Relaxed structures from a DFT study of interstitial B in InAl3As4 (P-43m)

They can include metastable forms and reference structures, such as a clean host or a free molecule. Learned potentials proposed many of the starting structures, and made any amorphous part.

A periodic cell (Al18As24BIn6, charge -3), relaxed in HSE06:
49
Lattice="-5.7807 -5.7807 5.7807 -5.7807 5.7807 5.7807 -5.7807 0 -11.5614" pbc="T T T"
As -10.152 -1.66 -7.129
As -7.809 1.346 -7.09
In -5.233 0.892 -6.717
Al -8.409 -2.8 -5.696
In -11.622 -0.046 -5.686
Al -8.952 2.949 -5.744
In -11.961 -5.143 -5.093
As -6.918 -1.259 -4.521
As -9.592 -4.212 -4.165
As -10.116 1.454 -4.176
Al -12.467 -3.29 -3.17
Al -5.846 -2.865 -3.008
Al -8.47 -0.059 -3.046
Al -2.925 -0.063 -2.943
Al -11.602 2.851 -2.846
B -10.483 -3.277 -2.555
As -9.739 -1.607 -1.622
As -7.272 1.524 -1.56
As -10.025 4.288 -1.576
As -4.303 -1.557 -1.524
As -13.06 1.444 -1.483
In -11.445 -0.174 -0.203
Al -8.505 -2.878 0.049
In -5.781 0.029 -0.038
Al -8.7 2.885 -0.04
As -12.972 -1.642 1.343
As -10.003 -4.29 1.434
As -10.092 1.443 1.423
As -7.28 4.224 1.489
As -1.573 -1.57 1.566
As -7.22 -1.44 1.563
As -4.337 1.493 1.552
Al -11.517 -2.941 2.801
Al -14.212 -0.143 2.829
Al -3.092 -0.161 2.948
Al -8.698 0.016 2.885
Al -5.871 -2.918 2.984
Al -5.77 2.949 3.004
As -10.091 -1.527 4.234
As -7.388 -4.331 4.254
As -12.971 1.461 4.28
As -7.304 1.484 4.305
As -4.604 4.503 4.545
Al -8.735 -2.922 5.783
In -11.516 -0.026 5.807
Al -8.7 2.86 5.813
As -7.629 -1.333 7.267
As -10.144 1.547 7.352
Al -8.902 0.031 8.835

A periodic cell (Al18As24BIn6, charge +3), relaxed in DD-RSH-CAM:
49
Lattice="-5.7807 -5.7807 5.7807 -5.7807 5.7807 5.7807 -5.7807 0 -11.5614" pbc="T T T"
As -7.408 1.468 -7.252
Al -8.714 -2.902 -5.905
In -5.785 0.045 -5.83
Al -8.767 2.891 -5.786
As -10.144 1.513 -4.303
As -9.999 -4.171 -4.158
As -7.445 -1.617 -4.167
As -4.358 1.468 -4.211
Al -11.76 -2.9 -2.882
B -8.733 -2.894 -2.892
Al -8.729 0.131 -2.891
Al -11.619 2.887 -2.918
Al -5.842 2.888 -2.863
Al -2.927 0.002 -2.849
As -7.463 -4.166 -1.627
As -10.012 -1.619 -1.614
As -13.104 1.469 -1.571
As -4.299 -1.499 -1.483
As -7.316 1.514 -1.476
As -10.135 4.213 -1.479
In -0.14 -0.045 -0.064
In -11.671 0.045 0.04
In -5.827 -0.015 0.012
Al -8.694 2.892 0.005
Al -8.741 -2.901 0.13
As -13.102 -1.567 1.474
As -7.333 -1.496 1.526
As -1.561 -1.479 1.543
As -10.052 1.468 1.472
As -4.355 1.519 1.513
As -7.364 4.306 1.507
Al -5.842 -2.882 2.895
Al -14.509 -0.129 2.888
Al -8.693 0.006 2.908
Al -2.991 0.006 2.878
Al -11.479 2.881 2.88
Al -5.843 2.908 2.893
As -10.118 -1.483 4.243
As -7.354 -4.221 4.293
As -4.344 -1.501 4.26
As -7.333 1.522 4.275
As -4.322 4.304 4.277
Al -8.775 -2.881 5.795
In -11.539 -0.047 5.848
In -5.851 -0.013 5.766
Al -8.69 2.903 5.778
As -7.378 -1.494 7.264
As -10.11 1.559 7.278
Al -8.757 -0.001 8.636

A periodic cell (Al18As24BIn6, charge +2, net moment 1 μB), relaxed in DD-RSH-CAM with forces of up to 0.12 eV/Å left:
49
Lattice="-5.7807 -5.7807 5.7807 -5.7807 5.7807 5.7807 -5.7807 0 -11.5614" pbc="T T T"
Al -8.626 -0.035 -8.648
As -10.019 -1.575 -7.32
As -7.261 1.485 -7.274
In -11.479 -0.094 -5.802
In -5.791 -0.045 -5.765
Al -8.617 2.875 -5.767
Al -8.669 -2.937 -5.746
In -11.557 5.737 -5.742
As -10.055 -4.309 -4.251
As -7.287 -1.553 -4.256
As -13.053 -1.499 -4.279
As -10.062 1.501 -4.308
As -13.066 4.226 -4.259
Al -11.548 -2.91 -2.884
Al -8.684 -0.034 -2.925
Al -5.777 2.84 -2.893
Al -11.557 2.854 -2.887
Al -5.838 -2.877 -2.772
Al -14.401 -0.021 -2.844
Al -2.968 -0.005 -2.786
As -9.99 -1.564 -1.505
As -15.786 -1.505 -1.454
As -7.286 1.446 -1.538
As -13.016 1.49 -1.45
As -10.071 4.257 -1.511
As -7.302 -4.364 -1.435
As -4.342 -1.499 -1.412
Al -8.664 2.837 -0.114
Al -8.674 -2.96 0.044
In -11.518 -0.098 -0.04
In -5.838 0.024 0.073
As -10.071 -4.332 1.524
As -7.26 -1.59 1.515
As -13.023 -1.504 1.541
As -4.222 1.451 1.515
As -9.983 1.573 1.635
As -7.391 4.136 1.651
B -8.022 2.172 2.256
Al -5.785 -2.966 2.921
Al -8.641 -0.157 2.894
Al -14.453 -0.028 2.901
Al -5.61 2.856 2.918
As -7.374 1.583 4.218
As -7.275 -4.331 4.314
As -10.046 -1.605 4.304
Al -8.624 -2.936 5.812
In -11.518 -0.088 5.774
Al -8.761 2.899 5.855
As -10.077 1.407 7.336

A periodic cell (Al18As24BIn6, charge +1), relaxed in DD-RSH-CAM:
49
Lattice="-5.7807 -5.7807 5.7807 -5.7807 5.7807 5.7807 -5.7807 0 -11.5614" pbc="T T T"
As -7.318 -1.477 -10.008
As -10.124 -1.607 -7.2
As -7.602 1.331 -7.116
In -5.67 0.052 -5.861
Al -8.523 -2.859 -5.802
In -11.579 -0.025 -5.741
Al -8.84 2.905 -5.704
In -11.59 -5.64 -5.613
As -7.15 -1.463 -4.335
As -9.805 -4.23 -4.189
As -10.117 1.469 -4.195
Al -8.51 0.055 -2.964
Al -12.529 -2.877 -2.896
B -10.521 -2.889 -2.884
Al -2.884 -0.016 -2.885
Al -11.592 2.902 -2.867
As -9.748 -1.58 -1.582
As -10.005 4.278 -1.57
As -4.268 -1.518 -1.52
As -13.043 1.455 -1.52
As -7.231 1.542 -1.52
In -11.484 -0.134 -0.152
Al -8.493 -2.947 0.042
In -5.779 -0.014 -0.019
Al -8.659 2.893 -0.024
As -13.027 -1.557 1.402
As -10.056 1.446 1.4
As -9.994 -4.258 1.482
As -7.267 -1.466 1.545
As -4.343 1.509 1.543
As -7.29 4.271 1.503
Al -11.544 -2.894 2.818
Al -11.494 2.864 2.833
Al -5.861 -2.895 2.944
Al -14.266 -0.064 2.904
Al -3.068 -0.102 2.909
Al -8.68 0.034 2.877
Al -5.835 2.913 2.944
As -10.106 -1.484 4.189
As -7.339 -4.28 4.329
As -12.951 1.486 4.263
As -7.304 1.496 4.321
As -4.388 4.355 4.372
Al -8.847 -2.913 5.706
In -11.519 -0.031 5.807
Al -8.677 2.912 5.801
As -7.664 -1.321 7.137
As -10.138 1.589 7.298
Al -8.852 0.107 8.729

A periodic cell (Al18As24BIn6, net moment 1 μB), relaxed in DD-RSH-CAM:
49
Lattice="-5.7807 -5.7807 5.7807 -5.7807 5.7807 5.7807 -5.7807 0 -11.5614" pbc="T T T"
As -7.323 -1.474 -10.005
As -10.137 -1.623 -7.188
As -7.644 1.332 -7.167
In -5.694 0.094 -5.912
Al -8.531 -2.891 -5.799
In -11.591 -0.067 -5.693
Al -8.838 2.892 -5.722
In -11.572 -5.617 -5.58
As -7.155 -1.445 -4.363
As -9.77 -4.229 -4.186
As -10.111 1.47 -4.202
Al -8.505 0.065 -2.952
Al -12.43 -2.888 -2.894
B -10.458 -2.892 -2.861
Al -2.893 -0.018 -2.883
Al -11.588 2.894 -2.874
As -9.695 -1.558 -1.587
As -10.01 4.282 -1.571
As -4.283 -1.522 -1.52
As -13.024 1.444 -1.526
As -7.22 1.576 -1.527
In -11.447 -0.152 -0.174
Al -8.51 -2.92 0.039
In -5.805 -0.013 -0.024
Al -8.664 2.903 -0.023
As -13.005 -1.58 1.379
As -10.062 1.454 1.404
As -9.994 -4.269 1.469
As -4.368 1.502 1.541
As -7.288 4.275 1.508
As -7.267 -1.464 1.567
Al -11.526 -2.891 2.806
Al -11.524 2.872 2.822
Al -14.274 -0.083 2.864
Al -3.104 -0.119 2.906
Al -8.675 0.05 2.886
Al -5.873 -2.896 2.96
Al -5.837 2.915 2.96
As -10.1 -1.477 4.193
As -7.349 -4.289 4.345
As -12.976 1.482 4.254
As -7.294 1.49 4.345
As -4.398 4.368 4.385
Al -8.857 -2.913 5.719
In -11.529 -0.017 5.797
Al -8.681 2.916 5.804
As -7.689 -1.347 7.172
As -10.148 1.595 7.303
Al -8.856 0.11 8.734

A periodic cell (Al18As24BIn6, charge -1), relaxed in DD-RSH-CAM:
49
Lattice="-5.7807 -5.7807 5.7807 -5.7807 5.7807 5.7807 -5.7807 0 -11.5614" pbc="T T T"
As -7.341 -1.484 -9.995
As -10.144 -1.667 -7.162
As -7.804 1.286 -7.128
In -5.243 0.812 -6.591
Al -8.493 -2.817 -5.679
In -11.574 -0.025 -5.729
Al -8.879 2.893 -5.692
In -11.577 -5.604 -5.555
As -6.963 -1.289 -4.548
As -10.129 1.46 -4.155
As -9.794 -4.217 -4.135
Al -5.851 -2.86 -3.019
Al -8.464 -0.048 -3.049
Al -5.762 2.845 -2.964
Al -2.921 -0.051 -2.883
Al -12.425 -2.973 -2.815
Al -11.621 2.885 -2.826
B -10.48 -3.305 -2.409
As -9.702 -1.589 -1.595
As -7.294 1.534 -1.554
As -10.024 4.277 -1.57
As -7.236 -4.296 -1.537
As -4.321 -1.552 -1.527
As -13.079 1.458 -1.465
In -11.42 -0.14 -0.194
In -5.818 0.009 -0.051
Al -8.702 2.891 -0.023
Al -8.507 -2.887 0.08
As -12.968 -1.607 1.345
As -10.086 1.459 1.439
As -9.987 -4.275 1.501
As -4.379 1.505 1.53
As -7.3 4.269 1.493
As -7.225 -1.446 1.59
Al -14.269 -0.134 2.819
Al -3.161 -0.153 2.9
Al -8.695 0.03 2.891
Al -5.877 -2.923 2.985
Al -5.847 2.92 2.951
As -10.114 -1.5 4.217
As -7.321 1.5 4.334
As -7.378 -4.312 4.353
As -4.422 4.372 4.394
Al -8.827 -2.894 5.753
In -11.552 0.001 5.778
Al -8.707 2.916 5.811
As -7.579 -1.376 7.211
As -10.143 1.565 7.32
Al -8.827 0.077 8.746

A periodic cell (Al18As24BIn6, charge -2, net moment 1 μB), relaxed in DD-RSH-CAM:
49
Lattice="-5.7807 -5.7807 5.7807 -5.7807 5.7807 5.7807 -5.7807 0 -11.5614" pbc="T T T"
As -7.355 -1.523 -9.98
As -10.161 -1.667 -7.137
As -7.808 1.322 -7.116
In -5.241 0.859 -6.656
Al -8.438 -2.796 -5.704
In -11.611 -0.036 -5.697
Al -8.915 2.929 -5.726
In -11.716 -5.384 -5.336
As -6.936 -1.264 -4.536
As -10.117 1.46 -4.172
As -9.634 -4.208 -4.133
Al -12.438 -3.264 -3.129
Al -5.849 -2.859 -3.015
Al -8.471 -0.054 -3.046
Al -5.751 2.836 -2.974
Al -2.924 -0.059 -2.906
Al -11.605 2.866 -2.839
B -10.486 -3.288 -2.502
As -9.735 -1.603 -1.617
As -7.287 1.53 -1.556
As -10.026 4.283 -1.567
As -7.213 -4.303 -1.515
As -4.317 -1.552 -1.519
As -13.066 1.454 -1.479
In -11.435 -0.158 -0.203
In -5.798 0.031 -0.033
Al -8.701 2.888 -0.028
Al -8.511 -2.876 0.061
As -12.964 -1.633 1.34
As -10.091 1.453 1.431
As -9.99 -4.283 1.47
As -7.291 4.249 1.495
As -7.227 -1.441 1.579
As -4.355 1.512 1.557
Al -14.218 -0.162 2.839
Al -3.136 -0.158 2.94
Al -8.701 0.027 2.889
Al -5.881 -2.921 2.987
Al -5.815 2.945 2.991
As -10.115 -1.509 4.218
As -7.399 -4.308 4.314
As -7.318 1.496 4.323
As -4.532 4.465 4.496
Al -8.798 -2.887 5.769
In -11.532 -0.006 5.799
Al -8.706 2.893 5.816
As -7.609 -1.362 7.25
As -10.14 1.56 7.346
Al -8.865 0.051 8.8

A periodic cell (Al18As24BIn6, charge -3), relaxed in DD-RSH-CAM:
49
Lattice="-5.7807 -5.7807 5.7807 -5.7807 5.7807 5.7807 -5.7807 0 -11.5614" pbc="T T T"
As -10.151 -1.663 -7.13
As -7.816 1.347 -7.087
In -5.238 0.888 -6.712
Al -8.405 -2.795 -5.699
In -11.62 -0.046 -5.683
Al -8.956 2.953 -5.74
In -11.947 -5.155 -5.106
As -6.91 -1.251 -4.528
As -9.588 -4.208 -4.167
As -10.114 1.457 -4.171
Al -12.47 -3.295 -3.17
Al -5.848 -2.863 -3.011
Al -8.466 -0.056 -3.048
Al -2.926 -0.067 -2.943
Al -11.604 2.85 -2.845
B -10.484 -3.276 -2.56
As -9.734 -1.608 -1.628
As -7.273 1.528 -1.562
As -10.025 4.285 -1.575
As -4.302 -1.561 -1.525
As -13.063 1.446 -1.484
In -11.444 -0.174 -0.208
Al -8.505 -2.877 0.05
In -5.78 0.03 -0.037
Al -8.701 2.883 -0.039
As -12.972 -1.644 1.343
As -10.002 -4.289 1.438
As -10.093 1.444 1.424
As -7.282 4.222 1.489
As -7.221 -1.44 1.567
As -4.334 1.496 1.557
Al -11.517 -2.94 2.802
Al -14.212 -0.145 2.829
Al -3.093 -0.163 2.947
Al -8.699 0.017 2.885
Al -5.873 -2.918 2.985
Al -5.771 2.95 3.005
As -10.087 -1.53 4.233
As -7.39 -4.332 4.253
As -12.976 1.465 4.276
As -7.305 1.484 4.304
As -4.607 4.506 4.547
Al -8.733 -2.923 5.786
In -11.516 -0.025 5.804
Al -8.701 2.858 5.812
As -7.632 -1.333 7.274
As -7.354 4.208 7.347
As -10.145 1.551 7.354
Al -8.906 0.035 8.838

A periodic cell (Al18As24BIn6, charge +2, atomic moments summing to 0.4 μB), relaxed in r2SCAN with forces of up to 0.11 eV/Å left:
49
Lattice="-5.7807 -5.7807 5.7807 -5.7807 5.7807 5.7807 -5.7807 0 -11.5614" pbc="T T T"
As -7.327 1.46 -7.298
Al -8.584 -2.879 -5.852
In -5.724 0.022 -5.852
Al -8.716 2.842 -5.814
As -7.217 -1.502 -4.367
As -10.068 1.453 -4.311
As -9.977 -4.202 -4.221
Al -8.594 -0.007 -2.998
Al -11.732 -2.916 -2.925
Al -2.89 -0.035 -2.863
Al -11.559 2.818 -2.92
Al -5.788 2.842 -2.883
B -9.312 -3.61 -2.26
As -9.953 -1.647 -1.65
As -7.35 -4.212 -1.632
As -13.057 1.418 -1.559
As -4.278 -1.55 -1.52
As -7.278 1.448 -1.524
As -10.077 4.193 -1.517
In -11.61 -0.082 0.002
In -5.777 -0.044 -0.012
Al -8.667 2.823 -0.04
Al -8.672 -2.942 0.108
As -10.039 1.417 1.436
As -10.059 -4.322 1.531
As -13.079 -1.603 1.474
As -7.272 -1.527 1.516
As -4.298 1.481 1.494
As -7.346 4.223 1.507
Al -11.501 2.904 2.773
Al -5.786 -2.933 2.89
Al -14.482 -0.152 2.885
Al -8.666 -0.025 2.881
Al -2.929 -0.031 2.872
Al -5.798 2.862 2.884
As -10.091 -1.507 4.24
As -7.288 -4.289 4.301
As -4.272 -1.557 4.252
As -7.287 1.47 4.26
As -4.295 4.274 4.278
In -5.777 -0.048 5.743
Al -8.679 2.843 5.749
Al -8.722 -2.913 5.767
In -11.598 -0.099 5.821
In -5.864 5.687 5.8
As -7.341 -1.502 7.231
As -10.103 1.486 7.24
As -7.326 4.208 7.319
Al -8.724 -0.027 8.63
